Q: What does HSE give for a two-dimensional (2D) nanosheet of In2Ga4Te5Se (remark: doubtful)?
A: The EA is 3.41 eV.